DFT results

## Ta2AuGa (Cmm2)
optB88-vdW results
near-Fermi-level density of states (DOS, window half-width ≈ 0.2 eV): 0.540 states/eV per atom
mean magnitude of the group velocity on the Fermi surface: 4.283 10⁵ m/s

## ZrPt2S2Se4 (P3m1), +1.5% shear strain between [11-20] and [1-100]
rVV10 results
near-Fermi-level density of states (DOS, window half-width ≈ 0.2 eV): 0.142 states/eV per atom
energy relative to the unstrained structure: 0.778 meV atom⁻¹
shear stress: 0.748 GPa

## rutile-type iridium(IV) oxide, biaxially strained by -3.6% in the (110) plane, cell otherwise fixed
DFT-PBEsol results
near-Fermi-level density of states (DOS, window half-width ≈ 0.2 eV): 0.426 states/eV per atom
ħω_p (directional average): 4.150 eV
bulk resistivity × MFP, directional mean: 11.55 10⁻¹⁶ Ω m²
energy relative to the unstrained structure: 78.39 meV atom⁻¹
half-trace of the in-plane stress tensor (compression negative): -36.47 GPa

## Sc2N (I41/amd)
DFT-PBEsol results
near-Fermi-level density of states (DOS, window half-width ≈ 0.2 eV): 0.982 states/eV per atom
polycrystalline shear modulus in the Voigt-Reuss-Hill approximation: 79.39 GPa
Hill-averaged Young's modulus: 194.9 GPa
ħω_p (directional average): 2.784 eV
ω_p (basal plane): 2.480 eV
c-axis unscreened plasma energy: 3.310 eV

## HfTaNbC₂ (Imm2, no. 44), biaxially strained by +2% in the (001) plane, cell otherwise fixed
optB88-vdW results
near-Fermi-level density of states (DOS, window half-width ≈ 0.2 eV): 0.336 states/eV per atom

## WTa₂Pt (P4/mmm, no. 123), in the unit cell of WMo₂Pt
DFT-r2SCAN results
near-Fermi-level density of states (DOS, window half-width ≈ 0.2 eV): 1.039 states/eV per atom

## beta-SrSi2 (I41/amd)
TPSS results
near-Fermi-level density of states (DOS, window half-width ≈ 0.2 eV): 0.299 states/eV per atom

## Cu₃AsS₄ (P4̄3m, no. 215)
DFT-PBEsol results
near-Fermi-level density of states (DOS, window half-width ≈ 0.2 eV): 0.308 states/eV per atom